1. VMo3Ga2C2 in P3m1, no. 156, (11-20) slab, 4.5 Å thick film: PET-MAD-S 1.6 (machine-learned potential) surface energy σ 2.44 J m⁻²
2. GaAlNAs in Pmn21, no. 31, (100) slab, 13.9 Å thick film: r²SCAN (remark: doubtful: it includes the strain energy of another functional's geometry) surface energy σ 0.52 J m⁻²
3. CuAuSn in F-43m, no. 216, (110) slab, 10.7 Å thick film: HSE06 (remark: doubtful: it includes the strain energy of another functional's geometry) surface energy σ 0.77 J m⁻²
4. Mg2CdO3 in Cc, no. 9, (010) slab, 10.1 Å thick film: MACE-MPA-0 (machine-learned potential) surface energy σ 1.04 J m⁻²
5. TaMo in I4/mmm, no. 139, (110) slab, 11.2 Å thick film: EAM (force field) surface energy σ 2.50 J m⁻²
6. AuCuSi in F-43m, (110) surface, 10.1 Å film: PBEsol surface energy σ 1.06 J m⁻²
7. Ti4WCo3 in P4/mmm, no. 123, (110) slab, 6.4 Å thick film: r²SCAN surface energy σ 2.32 J m⁻²
8. TiAl in Pmma, (010) surface, 17.4 Å film: r2SCAN+D3(BJ)-ATM surface energy σ 1.86 J m⁻²